With r2SCAN+rVV10, we obtain for Cs₄In₄O₇ [C2] a mass density of 5.70 g/cm^3, a ΔE vs. competing phases of 21 meV/atom and a cohesive energy of 3.88 eV/atom.
Calculations on KAlO2 [Pna21] with r2SCAN+rVV10 yield a mass density of 2.84 g/cm^3, a ΔE vs. competing phases of 9 meV/atom and a cohesive energy of 5.43 eV/atom.
Calculations on Na₃InAs₂ [Ibam] with r2SCAN+rVV10 yield a mass density of 3.69 g/cm^3, a ΔE vs. competing phases of 48 meV/atom and a cohesive energy of 2.58 eV/atom.
Calculations on Zr2VCo2 [Immm] with revTPSS yield a mass density of 7.52 g/cm^3 and a density of states at the Fermi level of 0.90 per eV per atom.
Calculations on Zr₄Mo₃Re₅ [P6̄m2] with r²SCAN yield a mass density of 12.38 g/cm^3, a ΔE vs. competing phases of 11 meV/atom, a cohesive energy of 6.68 eV/atom and a density of states at the Fermi level of 0.85 per eV per atom.
Calculations on Cu2GaAlO4 [P-3m1] with r²SCAN yield a mass density of 5.74 g/cm^3, a ΔE vs. competing phases of 11 meV/atom and a cohesive energy of 5.07 eV/atom.
With r²SCAN, we obtain for Cu₂GeTe₂S [Imm2] a mass density of 5.67 g/cm^3, a ΔE vs. competing phases of 57 meV/atom, a cohesive energy of 3.36 eV/atom and a density of states at the Fermi level of 0.22 per eV per atom.
With r²SCAN, we obtain for Tb₃Pd₄As₄ [Immm] a mass density of 9.66 g/cm^3, a ΔE vs. competing phases of 26 meV/atom and a density of states at the Fermi level of 0.27 per eV per atom.